{"compound": "amorphous In-Ga-Zn oxide (In:Ga:Zn = 5:1:3)", "system": "O atom (bonded to 2 In and 1 Ga; 1.88 Å from the defect) at interstitial H (charge +1; as a hydroxyl; nearest metals In at 2.5 Å, In at 2.7 Å, Zn at 2.8 Å, In at 2.9 Å and In at 3.0 Å)", "method": "r²SCAN", "remark": "not checked against measurements; a learned potential made the glass; without the cell's charged background, about 0.2 eV higher per unit of positive charge; with the core hole its sign may differ", "O 1s binding energy shift in the initial-state approximation, relative to the O mean in the pristine film [eV]": -0.01, "initial-state O 1s core-level binding energy shift relative to the same atom in the defect-free structure [eV]": 0.15}
{"compound": "gaseous CHCl2Br", "system": "name: bromodichloromethane", "method": "ωB97M-V without VV10//ωB97X-D3(BJ)", "μ [D]": 0.98, "static electronic polarizability (α_xx + α_yy + α_zz)/3 [Å3]": 9.54}
{"compound": "4H-polytype SiC(000-1) otherwise covered by H", "system": "reaction CH3Cl(g) → CH3* + Cl* (dissociative adsorption) at two neighbouring top atoms (bare C and bare C), lateral cell area of 0.98 nm²", "method": "r2SCAN+rVV10", "C–C distance for the bond formed in the reaction, in the product [angstrom]": 1.55, "d(Cl-C) of the new bond, product [angstrom]": 1.84}
{"compound": "Ca-Ti co-doped wurtzite AlN with 8.33% Ca and 8.33% Ti on the cation sites", "system": "(0001)-oriented film at 0% biaxial strain, single Al40Ca4Ti4N48 special quasirandom structure", "method": "r2SCAN+rVV10", "remark": "not checked against measurements", "longitudinal acoustic velocity along c (open circuit) [km s⁻¹]": 9.92}
{"compound": "clean tungsten (110) surface", "system": "full inhibitor layer of benzotriazole (bound by benzotriazole → C6H5N3*), surface cell area 1.48 nm², 2.0 molecules nm⁻²", "method": "optB88-vdW//r2SCAN+rVV10", "remark": "r2SCAN+rVV10 missed its lab check on layers' densities and losses; sensitive to the site", "mean reaction energy per molecule [eV]": -5.03, "adsorption reaction energy of the weakest-bound molecule in the layer (negative = exothermic) [eV]": -4.43}
{"compound": "N2 adsorbed on H-terminated Ge(100)-(2×1) with one H per dimer atom", "system": "adsorbed without dissociation, 0.78/nm²", "method": "r2SCAN+rVV10", "d_min(N_ads···Ge_surf), nonbonded [angstrom]": 3.70, "largest-magnitude change in N-N bond length on adsorption (signed) [angstrom]": 0.001}
{"compound": "substitutional Cl at the O site in a-InGaZnO with In:Ga:Zn = 10:1:1", "system": "O site, original bond lengths 1.84 Å (Ga), 2.04 Å (In), 2.14 Å (In), Fermi energy at the CBM, relative to ½Cl2 and ½O2", "method": "DD-PBE0", "remark": "a learned potential made the glass; not checked against measurements; one site in one model; includes a lasting rearrangement of the glass", "energy of formation for charge state +1 [eV]": 1.68}
{"compound": "elementary step Ru(C2H5)* + * → Ru* + C2H5* on Ru(10-11)", "method": "rev-vdW-DF2", "remark": "an earlier saddle may be higher", "d_TS(Ru-C), breaking bond [angstrom]": 2.72, "TS imaginary mode frequency with a frozen slab (absolute value) [1/cm]": 102, "q_Bader(ads) at the TS [e]": -0.21, "zero-point energy contribution to the forward activation barrier [eV]": -0.05}